Calculated properties

| crystal | symmetry | case | functional | result |
|---|---|---|---|---|
| YAG (Y3Al5O12) | Ia-3d | Cr on Y's site | hybrid DFT (HSE06) | distance between Cr and its nearest neighbor O in the +2 charge state 1.90 Å; Δr(Cr) from the lattice site, q = +2 0.59 Å; distance between Cr and its nearest neighbor O in the +1 charge state 1.96 Å; Δr(Cr) from the lattice site, q = +1 0.49 Å; distance between Cr and its nearest neighbor O in the 0 charge state 1.98 Å; Δr(Cr) from the lattice site, q = 0 0.56 Å |
| orthorhombic ZrPbO3 | - | Cr dopant on a Pb site (Cr_Pb), at the 4g position with 4 O nearest neighbors at 2.50 Å on average | DFT (r2SCAN) | distance between Cr and its nearest neighbor O in the +4 charge state 1.65 Å; Δr(Cr) from the lattice site, q = +4 0.77 Å; distance between Cr and its nearest neighbor O in the +3 charge state 1.55 Å; Δr(Cr) from the lattice site, q = +3 0.96 Å; distance between Cr and its nearest neighbor O in the +1 charge state 1.88 Å; Δr(Cr) from the lattice site, q = +1 1.13 Å |